Simulation summary

r²SCAN run on Sn replacing Ga, plus added H, near the interface of an amorphous HfO₂ layer on amorphous InGa₃Zn₂O₈, 1.2 Å into the amorphous InGa3Zn2O8 from interface 1 (remark: one site in one model; this method missed its lab check) finished: O-H bond length (charge state +2) = 0.979 Å, harmonic O-H stretch wavenumber (charge state +2) = 3506 cm-1, anharmonic O-H stretch wavenumber (charge state +2) = 3274 cm-1, harmonic O-D stretch wavenumber (charge state +2) = 2552 cm-1, anharmonic O-D stretch wavenumber (charge state +2) = 2430 cm-1